Calculated properties

compound, system, theory, remark, "integrated IR absorption intensity per cell, polarised along the surface normal [km/mol]"
OH-terminated α-cristobalite SiO2(101) with 4.9 single Si-OH groups per nm², "band of the antisymmetric C-H stretch of CH3 bonded to N (the lower in wavenumber of 2 such; 6 modes per cell) at the reacting site after the step Hf-O-H* + Hf(NMe2)4 → Hf-O-Hf(NMe2)3* + HNMe2 (earlier: HfCl4 binds at O-H and loses Cl as HCl, then H2O replaces the grafted group's Cl with OH, releasing HCl (three times)), 1.6 nm² cell", rev-vdW-DF2, not checked against measurements; the product may have lower forms, 61